Simulation summary

[RPBE ΔSCF on r²SCAN+rVV10 geometries] uncovered (111) face of CoSi2 with a terminal silicon–cobalt–silicon trilayer, Se atom (bonded to 2 H, and to Co of the surface) of intact adsorbed H2Se, surface coverage 0.91 nm⁻² (remark: not checked against measurements; at best metastable, as a reacted form is lower): work-function-corrected Se 3d5/2 binding energy shift vs. Se with 2 bonded H neighbours in H2Se vapour (Φ of the adsorbate-free surface added) = -1.29 eV